Calculated properties

r²SCAN predicts that cubic InCa$_{3}$O (Pm-3m, no. 221) has an E$_{form}$ of -1.57 eV atom⁻¹.

r²SCAN predicts that orthorhombic Al$_{8}$RhCuNi$_{4}$ (Cmmm, no. 65) has an E$_{form}$ of -0.17 eV atom⁻¹.

HSE06+D3(BJ) predicts that a two-dimensional crystal of rhombohedral TiHf$_{3}$Te$_{8}$ (R-3m, no. 166) (1 layer) (remark: doubtful: it includes the strain energy of another functional's geometry) has an E$_{form}$ of -0.72 eV atom⁻¹.

PET-OMat-S+D3(BJ) (machine-learned potential) predicts that Na3Cu3P2Se7S (P1) has an E$_{form}$ of -0.42 eV atom⁻¹.

r2SCAN+rVV10 predicts that tetragonal Ni$_{4}$La$_{2}$P$_{3}$ (I-4m2, no. 119) has an E$_{form}$ of -1.02 eV atom⁻¹.

TPSS predicts that cubic PdSeS (P2$_{1}$3, no. 198) (remark: doubtful: it includes the strain energy of another functional's geometry) has an E$_{form}$ of -0.15 eV atom⁻¹.

PET-OMat-S (machine-learned potential) predicts that hexagonal Ga$_{3}$Ba (P6$_{3}$/mmc, no. 194) has an E$_{form}$ of -0.39 eV atom⁻¹.

LDA gives tetragonal YLa$_{4}$Se$_{5}$ (I4/m, no. 87) (remark: doubtful: it includes the strain energy of another functional's geometry) an E$_{form}$ of -1.99 eV atom⁻¹.

PBEsol predicts that orthorhombic NbLaO$_{4}$ (Cmc2$_{1}$, no. 36) has an E$_{form}$ of -3.18 eV atom⁻¹.

LDA predicts that rhombohedral TiLi$_{2}$TeO$_{6}$ (R3, no. 146) (remark: doubtful: it includes the strain energy of another functional's geometry) has an E$_{form}$ of -2.33 eV atom⁻¹.

MACE-MPA-0 (machine-learned potential) gives rhombohedral In$_{2}$CaAs$_{2}$O$_{7}$ (R32, no. 155) an E$_{form}$ of -1.74 eV atom⁻¹.

r2SCAN+rVV10 predicts that a sheet of Ge2BiSb3Te8 (Pm) (1 layer) has an E$_{form}$ of -0.07 eV atom⁻¹.